MeSH adsorbed on hydroxylated monoclinic ZrO2(-111), with 4.5 bridging OH per nm², intact molecule, surface coverage 0.75 nm^-2 by rev-vdW-DF2//r2SCAN+rVV10 (remark: not checked against measurements; at best metastable, as a reacted form is lower in r2SCAN+rVV10) → adsorption energy (negative if bound) -0.78 eV
CF3COOH on a Si(100)-(2×1) slab whose dimer atoms each carry one Cl, intact molecule, surface coverage 0.85 nm^-2 by ωB97M-V//r2SCAN+rVV10 (remark: not checked against measurements; at best metastable, as a reacted form is lower in r2SCAN+rVV10) → adsorption energy (negative if bound) -0.30 eV
AlI/Mo(110) adsorption system by r2SCAN+rVV10//rev-vdW-DF2 (remark: the same calculation in rev-vdW-DF2 missed its lab check) → adsorption energy (negative if bound) -3.66 eV, formation energy (against Al(s), HI(g) and H2(g)) -2.81 eV
Hf(NMe2)4 adsorbed on fluorinated monoclinic HfO2(-111), with 18.3 F per nm², intact molecule, surface coverage 0.76 nm^-2 by RPBE-D3//r2SCAN+rVV10 (remark: not checked against measurements; the surface is metastable, as it has a lower form; a bond of the surface opens) → adsorption energy (negative if bound) -2.00 eV
RuCp2 adsorbed on Ru(10-11) by optB88-vdW//rev-vdW-DF2 (remark: the same calculation in rev-vdW-DF2 missed its lab check) → adsorption energy (negative if bound) -1.27 eV, formation energy (against Ru(s), CH4(g) and H2(g)) 10.70 eV
TiI4 on the Si/Ti-terminated C54 TiSi2(131) surface (a < b < c setting) by r2SCAN+rVV10//rev-vdW-DF2 (remark: the same calculation in rev-vdW-DF2 missed its lab check; some starts fell apart, so it may be short-lived) → adsorption energy (negative if bound) -4.24 eV, formation energy (against Ti(s), HI(g) and H2(g)) -9.01 eV
SiCl3OCH(CH3)2 adsorbed on the Si/Ti-terminated Ti5Si3(0001) surface by r2SCAN+rVV10//rev-vdW-DF2 (remark: the same calculation in rev-vdW-DF2 missed its lab check; run without spin, with rev-vdW-DF2's change with spin added; the program warned about an electronic state; some starts fell apart, so it may be short-lived) → adsorption energy (negative if bound) -2.54 eV, formation energy (against CH4(g), H2O(g), SiH4(g), HCl(g) and H2(g)) -3.75 eV
bis(N,N'-diisopropylacetamidinato)manganese adsorbed on α-cristobalite SiO2(101) with 4.9 single silanols per nm², coverage 0.61 per nm², intact by RPBE-D3//r2SCAN+rVV10 (remark: the same calculation in r2SCAN+rVV10 missed its lab check; at best metastable, as a reacted form is lower in r2SCAN+rVV10) → adsorption energy (negative if bound) -1.11 eV